| formula | symmetry | case | theory | remark | result |
|---|---|---|---|---|---|
| Si(111), with one Br on each top Si atom | - | etch step (*Si)3SiBr + H2O(g) + H2O(g) → (*Si)3Si(OH) + HBr(g) + H2O(g) (H2O replacing Br, with a second H2O as the proton's relay), 1.15 nm² cell | r2SCAN+rVV10 | this method missed its lab check on barriers | activation barrier relative to the adsorbed reactants 1.50 eV; barrier height relative to the separated reactants 0.96 eV; transition-state energy relative to the adsorbed products 1.72 eV |
| excess Ir atom in non-crystalline Zn₂SiO₄ | - | EF at midgap | DD-PBE0 on r2SCAN geometries | not checked against measurements; a learned potential made the glass | stable charge state q 2 e |
| TDMAZ on clean Cu(100) | - | non-dissociative adsorption, θ = 0.99 nm⁻² | vdW-DF2 | the same calculation in r2SCAN+rVV10 missed its lab check | adsorption energy, negative when adsorption is favourable -1.06 eV |
| α-quartz SiO2 | P3221 | S on O's site next to a vacancy of Si, in its lowest form at each charge | HSE06 | depends on the cell's size; not checked against measurements | lowest eigenvalue of the elastic dipole tensor in charge state 0 (positive for lattice expansion) -22.5 eV; intermediate principal elastic dipole component, charge 0 (sign convention: positive = expansive) 2.3 eV; P1 in the 0 charge state (elastic dipole principal values ordered P1 ≥ P2 ≥ P3, positive for dilatation of the crystal) 3.4 eV |
| Ge(111):H with one H bonded to each outermost Ge | - | reaction Ge-H* + InMe3 → Ge-InMe2* + CH4 (ligand exchange on a hydrogen-ended surface), surface supercell of 1.25 nm² | transition-state theory on r2SCAN+rVV10 | not checked against measurements | log10 k (s⁻¹) for barrier crossing from the adsorbed state, 300 °C 4.4; log10 k (s⁻¹) for barrier crossing from the adsorbed state, 400 °C 5.5 |
| amorphous oxide with a metal composition of In:Ga:Zn = 1:4:1 | - | O atom (neighbours Ga at 1.90 Å (which has 4 O), Ga at 1.93 Å (5 O), Ga at 2.01 Å (5 O), Zn at 2.05 Å (4 O); 2.34 Å from the defect) at an O vacancy (charge 0; the missing O was bonded to 1 In, 1 Ga and 2 Zn; nearest metals Zn at 1.7 Å, In at 1.7 Å, Zn at 1.8 Å, Ga at 2.4 Å and Ga at 3.6 Å) | r2SCAN | not checked against measurements; a learned potential made the glass; with the core hole its sign may differ | initial-state ΔBE(O 1s) vs. the O mean in the defect-free film 0.99 eV; initial-state O 1s core-level binding energy shift relative to the same atom in the defect-free structure 0.59 eV |
| acetic acid adsorbed on bare tetragonal SrTiO3(001), TiO2-ended | - | non-dissociative adsorption, θ = 0.83 nm⁻² | r2SCAN+rVV10 | the real surface's reconstruction is left out; at best metastable, as a reacted form is lower in r2SCAN+rVV10 | slab deformation energy 1.33 eV; E(adsorbate in adsorbed geometry) − E(relaxed free adsorbate) 2.33 eV; E_int between the deformed adsorbate and surface -4.97 eV; dispersion component of the adsorption energy from the nonlocal correlation functional -0.36 eV |
| SiO₂/Si₃N₄ interface | - | N atom (bonded to 3 Si at 1.66 to 1.93 Å; 3.6 Å from the defect's centre; 4.0 Å into the amorphous Si3N4 from the other interface) at a Si dangling bond (backed by three N) with Sb in place of the Si (charge -2; 6.5 Å into the amorphous Si3N4 from the interface) in a stack | HSE06 ΔSCF | atoms' shifts narrowly missed their lab check; one small model of the interface; the defect has rebonded away from its first site | XPS binding-energy shift of N 1s from the same atom's defect-free value -2.67 eV |
| sapphire (alumina) | - | complex of C on the Al site and Ge on the Al site, charge +1, spin 1/2, about C3 symmetry, nucleus: Al with 6 O at 1.84 to 1.97 Å, 2.84 Å from the atom with the most spin, mean of 3 alike | HSE06 | - | ²⁷Al quadrupolar coupling constant 5.64 MHz; nuclear quadrupole coupling asymmetry η 0.43; Voronoi atomic spin population ρ 0.001 electrons |
| GaN(101̄0) slab, initially bare, with H surface coverage of 8.1 atoms per square nanometre | - | reaction H(g) → H(surface), cell area 0.99 nm² | RPBE//r2SCAN+rVV10 | not checked against measurements | ΔEr averaged over coverage from 0 to this value -3.08 eV |
| bare anatase TiO2(101) | - | N atom (bonded to 2 C and Si, and to Ti of the surface; one of 2 alike) of intact adsorbed SiH(NMe2)3, coverage 0.86 per nm² | r2SCAN on r2SCAN+rVV10 geometries | at best metastable, as a reacted form is lower | ground-state QTAIM charge of N -1.47 e; Bader charge of N with the core hole (hole charge included) -1.31 e; adsorbate Bader electron gain in the core-hole state (overstates charge transfer) 0.18 |
| C49-TiSi₂(021), Si-terminated, with one Si at 5.4 Å depth replaced by Zn | - | a < c < b axis convention | rev-vdW-DF2 | the real surface would probably be partly covered by its own adatoms | h_Zn above the clean-surface top atomic plane -5.50 angstrom; Δr(Zn) relative to the lattice site 0.18 angstrom; r(Zn–nearest Si) 2.41 angstrom; r(Zn–nearest Ti) 2.61 angstrom; partial charge on Zn from Bader analysis -0.42 e; largest host-lattice atomic displacement u_max 0.15 angstrom |
| a-InGaO (In:Ga = 1:2) | - | O atom (neighbours Ga at 1.83 Å (which has 5 O), Ga at 1.93 Å (5 O), In at 2.16 Å (6 O)), melt-quench model no. 6, without defects, 1 eV smearing, energy calibration from the experimental ZnO peak position | r2SCAN with half a core hole | not checked against measurements; a learned potential made the glass | O K-edge XAS peak cross-section (1st of 3 peaks) 1.11 Mb; cross section at the 2nd of 3 maxima in the O K-edge NEXAFS 1.03 Mb; O K-edge absorption cross section at the 3rd of 3 peaks 0.52 Mb |
| cubic diamond (carbon) | - | Pd substitutional, charge 0, spin 1, about C3v symmetry, nucleus: Pd with 7 C at 1.85 to 2.50 Å, part of the defect and with the most spin | HSE06 | - | Voronoi atomic spin population ρ 0.501 electrons; Ns↑ − Ns↓ in the atom's PAW sphere -0.003 electrons; spin-up minus spin-down p occupation in the atom's PAW sphere 0.144 electrons; d-orbital spin population in the atom's PAW sphere 0.303 electrons; Nf↑ − Nf↓ in the atom's PAW sphere 0.003 electrons |
| amorphous oxide with a metal composition of In:Ga:Zn = 2:1:1 | - | Ga atom (neighbours O at 1.82, 1.82 and 1.94 Å; H at 1.63 Å; nearest metal In at 3.10 Å; 1.63 Å from the defect) at an O vacancy holding one H (charge +1; as H on metal; the missing O was bonded to 1 In and 2 Ga; nearest metals Ga at 1.7 Å, Ga at 2.2 Å, In at 2.3 Å, In at 3.0 Å and Zn at 3.4 Å) | LAK on r2SCAN geometries | such values missed their lab check; a learned potential made the glass; the sign means little, as η is near 1 | ⁷¹Ga quadrupole coupling constant (C_Q) -20.5 MHz; asymmetry parameter of the nuclear quadrupole interaction 0.96 |
| t-phase ZrO₂ (space group P42/nmc) with 3.12 cation% Y and 3.12 cation% V | - | unstressed, disorder represented by a single Zr₃₀YVO₆₄ quasirandom cell | HSE06 on r2SCAN+rVV10 geometries | not checked against measurements | energy of the highest filled state with respect to the polar Pca2_1 phase's, with the anions as the alignment reference -0.21 eV; anion-aligned conduction band edge, with the polar Pca21 phase's conduction band edge as zero 0.71 eV |
| AlOs | Pm3̄m, #221 | vacancy-assisted Li migration, substitutional on the Al site, paired with V_Al | r2SCAN | not checked against measurements; a lower, disordered structure isn't counted; a lower path may be missing; activation energies built on it missed their lab check | activation energy for migration in three dimensions 3.48 eV; highest saddle-point energy for solute jumps, relative to the most stable solute–vacancy pair 3.48 eV |
| Si–N scission of a water-solvated silicon nitride cluster (Si(NHSiH₃)₂(OH)-NHSiH₃) by H₃PO₄ in combination with the H₃O⁺ cation | - | 3 explicit H2O added, c(etchant) = 1 mol/L, etchant parts already associated, a second alternative to the lowest path, associative | ωB97M-V/C-PCM//B3LYP-D4 | this method missed its lab check; ωB97M-V's Si-N barriers are far below those from measured etch rates | largest free energy barrier at 25 °C measured from the reactants or any preceding minimum 53.5 kJ mol⁻¹ |
| superlattice of alternating (001) layers of perovskite SrTiO₃ and CaTiO₃ | - | 3 and 1 cation planes in turn, stress-free, space group Pmc21, pseudocubic axes a ≤ b, single domain at 0 K and fixed strain | PBEsol | the same calculation in r2SCAN+rVV10 missed its lab check; a very soft mode makes the permittivity uncertain normal to the layers; functionals disagree over twofold along one direction; the cell is polar, so this may be a frozen ferroelectric's response; omits the quantum motion that keeps real SrTiO3 non-polar | lowest principal static dielectric constant 212; intermediate principal static dielectric constant 229; static dielectric constant κ along the highest-permittivity principal axis 710 |
| Si-H scission by HF (aq., Si(SiH₃)₃-H cluster for Si) | - | associative pathway, 4 additional explicit waters, etchant concentration 1 mol/L | PBE0-D3(BJ)/SMD//B3LYP-D4 | this method missed its lab check; the vibrations don't confirm a saddle | free energy of TS1 with respect to the isolated reactants at 25 °C (Si–F formation with 2 H transfers) 89.0 kJ mol⁻¹ |
| WC (tungsten carbide) | P6̄m2, #187 | one F atom captured by the W monovacancy | r2SCAN | not checked against measurements | log10 of the vacancy concentration per host atom required to trap 50% of the F at 100 °C -47.4; log10 of the vacancy concentration per host atom required to trap 50% of the F at 400 °C -26.7; log10 of the vacancy concentration per host atom required to trap 50% of the F at 800 °C -17.2 |
| the reaction H2* → 2 H* on Ir(111) precovered with 7.8 CO per nm² | - | 1.03 nm² cell | RPBE//rev-vdW-DF2 | DFT didn't follow the whole path; the clean surface's value is doubtful | ΔEa,app (covered − clean), with gas-phase reference states 0.27 eV |
| VSi2 | P6222 | antisite disorder, long-range order parameter 0.50, where 1 is ordered and 0 random, begun with parallel moments | LDA on PBEsol geometries | the lattice partly rebuilt itself on relaxing; a cell changed shape, which a film might not allow | site-averaged absolute magnetic moment 0.00 μB; maximum magnitude of the on-site magnetic moment 0.00 μB |
| O vacancy near where Al₂O₃ meets the (0001) face of 4H-SiC | - | depth 0.8 Å in a-Al₂O₃ from interface 1, on Si-face 4H-SiC (0001) | HSE06 | one site in one model; one charge is only metastable; includes a wider rearrangement of the stack; this method missed its lab check | Et − Ev (0/-1), 4H-SiC 4.62 eV |
| GaSb (gallium antimonide) | F4̄3m, #216 | B_Ga substitutional defect at a 90° Shockley partial with Ga core, Burgers vector 1/6⟨112⟩, line along ⟨110⟩, glide plane (111), core structure: glide set, with the double-period reconstruction, one defect per 17.3 Å of line | r2SCAN | this method missed its lab check in Si | defect–dislocation binding energy at EF = EV + 0.07 eV, positive for attraction 0.44 eV; defect–dislocation binding energy at EF = EV + 0.37 eV, positive for attraction 0.44 eV |
| GaAlAs₂:Zn (P-4m2, [Zn] = 6.8×10²⁰ cm⁻³, 6.25% of Ga sites) | - | non-SOC calculation, ordered alloy host at its undoped r2SCAN lattice constants, periodic neutral impurity array | LAK on r2SCAN geometries | not checked against measurements | no. of itinerant holes per dopant atom 1 |
| Si(OSiH₃)₃-OSiH₃ cluster model of SiO₂ in the second intermediate state of silicon–oxygen bond scission by H₂F₃⁻ in water | - | 3 further explicit waters, etchant at 1 mol/L, associative path; at this point: adduct | ωB97M-V/SMD//B3LYP-D4 | - | Wiberg index of the scissile Si–O bond to the leaving group 0.41; partial charge on the central Si from IAO population analysis 1.90 e; q_IAO(leaving O) -0.86 e; WBI of the newly formed Si–F bond 0.49 |
| wurtzite ZnO containing 16.7 at.% calcium relative to total cations | - | zero stress, one Zn₄₀Ca₈O₄₈ SQS supercell, coherent switching path through the planar layered-hexagonal structure | r2SCAN+rVV10 | - | average volume per cation in the transition-state structure 23.86 Å³; c/a ratio in the transition-state geometry 1.296; theoretical energy gap (at the transition state) 1.7 eV |
| 0.781 at.% S-substituted Si (Fd-3m, impurity density 3.9×10²⁰ cm⁻³) | - | ordered array of charge-neutral dopants, undoped r2SCAN cell parameters, dopant point group -43m | r2SCAN | not checked against measurements | mean bond distance between the sulfur atom and its first neighbours 2.458 angstrom; S offset from the regular lattice position 0.00 angstrom; average first-shell distance around the replaced atom in the undoped lattice 2.357 angstrom |
| amorphous oxide with a metal composition of In:Ga:Zn = 1:1:4 | - | Zn atom (neighbours O at 1.94, 2.03 and 2.04 Å; H at 1.69 Å; nearest metal Zn at 2.67 Å; 1.69 Å from the defect) at an O vacancy holding one H (charge +1; as H on metal; the missing O was bonded to 1 In and 3 Zn; nearest metals Zn at 1.8 Å, Zn at 1.8 Å, Zn at 2.0 Å, In at 2.4 Å and Ga at 3.6 Å) | HSE06 ΔSCF on r2SCAN geometries | not checked against measurements; a learned potential made the glass; without the cell's charged background, about 0.2 eV higher per unit of positive charge | EB(Zn 2p) − ⟨EB(Zn 2p, defect-free film)⟩ 1.04 eV |
| α-quartz germanium dioxide | - | N on the O site, spin-polarized, total moment 2 μB at charge state +1 and 1 μB at charge state 0 | r2SCAN | the same atoms are lower as another defect; this method missed its lab check | (0/+) donor level above the valence band 0.59 eV; (0/+) donor level below the conduction band 3.63 eV |
| a-InZnO (In:Zn = 1:1) | - | Zn atom (bonded to 4 O; 2.97 Å from the defect) at an O vacancy (charge +2; the missing O was bonded to 2 In and 2 Zn; nearest metals In at 2.4 Å, In at 2.7 Å, Zn at 2.7 Å, Zn at 2.7 Å and Zn at 2.7 Å) | HSE06 on r2SCAN geometries | such values missed their lab check; a learned potential made the glass | C_Q (e²qQ/h) of ⁶⁷Zn 23.5 MHz |